First-principles data

GGA-PBEsol gives a neutral iodine vacancy (site 1 of 4) in rubidium iron iodide (Rb2FeI4) (P21, No. 4) (periodic cell with 28 atoms) a calculated maximum bandgap in the neighbourhood of the Fermi energy of 0.580 eV and a calculated energy gap between occupied and unoccupied states of 0.000 eV. r²SCAN predicts that a tellurium atom occupying a selenium lattice site (site 1 of 2) in Cu3PSSe3 (Cm, No. 8) (sublattice concentration 1/12) has an a-axis lattice constant of 7.678 Å, a lattice parameter b of 7.728 Å, a length of lattice vector c of 6.552 Å, a mean dopant-site bond length (CN = 4) of 2.521 Å and a relative change in mean atomic volume of 1.548 %. MS1 predicts that Pb substituting for In in MgInAlTe4 (I-4) (1 in 5) (remark: doubtful: it includes the strain energy of another functional's geometry) has a ΔE_sub of 1.04 eV. rev-vdW-DF2 gives a 2D form of ordered GeS0.25Se0.75 (Cmc21, No. 36) (layer number N = 1) an E_form of -0.16 eV per atom.